A platinum atom occupying a zirconium lattice site in monoclinic ZrO2 (Δμ_i = 0 for all elements, relative to the elemental phases) was studied in HSE06 hybrid DFT (remark: a hybrid suits this metal reservoir poorly; not checked against measurements), where its formation energy with Fermi level at valence band top (charge -4) equals 25.41 eV. Boron in an interstitial position in α-Ge (under the most favourable growth conditions for the dopant, Δμ_B = -0.02 eV relative to the elemental phase) was studied in r2SCAN with HSE06 band edges (remark: an unsure finite-size correction; a lower state may be missing; the guest may have taken a host atom's site; not checked against measurements), where its formation energy with Fermi level at valence band top (charge +1) equals 3.83 eV and its formation energy with Fermi level in mid gap equals 4.21 eV. Nickel in an interstitial position in zinc-blende GaAs in F-43m, cubic (under the most favourable growth conditions for the dopant, Δμ_Ni = -0.27 eV relative to the elemental phase) was studied in r2SCAN with HSE06 band edges (remark: a lower state may be missing; not checked against measurements), where its formation energy with Fermi level at valence band top (charge +1) equals 1.59 eV, its formation energy with Fermi level at valence band top (charge 0) equals 1.90 eV and its formation energy with Fermi level in mid gap equals 1.90 eV. Within r2SCAN with HSE06 band edges, phosphorus in an interstitial position in wurtzite GaN (under the most favourable growth conditions for the dopant, Δμ_P = -0.78 eV relative to the elemental phase) (remark: a lower state may be missing; the guest may have taken a host atom's site; an unsure finite-size correction; not checked against measurements) is found to have a formation energy with Fermi level at valence band top (charge +5) of 0.48 eV. An aluminum atom occupying a carbon lattice site in orthorhombic C1 N4 Si2 in Aea2, orthorhombic (μ_Al = -3.26 eV and μ_C = 0 eV, referenced to the elements) was studied in r2SCAN with HSE06 band edges (remark: the host itself is unstable; the chemical potentials are unsure; not converged with the cell's size; not checked against measurements), where its formation energy with Fermi level at valence band top (charge +2) equals 3.32 eV, its formation energy with Fermi level at valence band top (charge +1) equals 4.21 eV, its formation energy with Fermi level at valence band top (charge 0) equals 5.54 eV, its formation energy with Fermi level at valence band top (charge -1) equals 7.91 eV and its formation energy with Fermi level in mid gap equals 5.02 eV. Within r2SCAN with HSE06 band edges, Na on In's site in wurtzite InN in P63mc (with chemical potentials relative to the elements of -0.84 eV for Na and 0 eV for In) (remark: an unsure finite-size correction; not checked against measurements) is found to have a formation energy with Fermi level at valence band top (charge -2) of 6.40 eV. Within r2SCAN with HSE06 band edges, tungsten in an interstitial position in cubic GaP (under the most favourable growth conditions for the dopant, Δμ_W = 0 eV relative to the elemental phase) (remark: a lower state may be missing; the defect may not keep this charge in a larger cell; not checked against measurements) is found to have a formation energy with Fermi level at valence band top (charge -1) of 7.60 eV. Copper in an interstitial position in cubic Dy2O3 (under the most favourable growth conditions for the dopant, Δμ_Cu = 0 eV relative to the elemental phase) was studied in r2SCAN with HSE06 band edges (remark: a lower state may be missing; the guest's 4f shell is frozen; not checked against measurements), where its formation energy with Fermi level at valence band top (charge +3) equals -2.57 eV, its formation energy with Fermi level at valence band top (charge +2) equals -1.89 eV, its formation energy with Fermi level at valence band top (charge +1) equals -0.54 eV, its formation energy with Fermi level at valence band top (charge -1) equals 8.79 eV and its formation energy with Fermi level in mid gap equals 2.18 eV.